Compound  Case  Functional  Remark  net reaction energy per atom removed [eV]
fluorinated α-Al2O3(0001) with 15.3 F/nm²  reaction Al* + 3 F* + TMEDA(g) → Al vacancy + AlF3(TMEDA)(g) (TMEDA = tetramethylethylenediamine) at a top Al atom (originally bonded to 3 O and 3 F), 1.37 nm² cell  ωB97M-V//r2SCAN+rVV10  not checked against measurements  2.43
(100)-oriented HfF4 surface  reaction Hf* + 4 F* + 2 SiH4(g) → Hf vacancy + HfH2F2(g) + 2 SiH3F(g) at a top Hf atom (originally bonded to 6 F), 1.52 nm² cell  RPBE//r2SCAN+rVV10  r2SCAN+rVV10 missed its lab check on which materials etch  3.02
α-AlF3 (11-20)  reaction Al* + 3 F* + Ga(NMe2)3(g) → Al vacancy + AlF2(NMe2)(g) + GaF(NMe2)2(g) at a top Al atom (originally bonded to 5 F), 1.39 nm² cell  ωB97M-V//r2SCAN+rVV10  r2SCAN+rVV10 missed its lab check on which materials etch  4.22